Calculated properties

- Ca2Si3GeO10 [P-1]: TM (remark: doubtful: it includes the strain energy of another functional's geometry) energy of mixing from CaGe2O5 and CaSi2O5 in the C2/c structure -13.78 meV/atom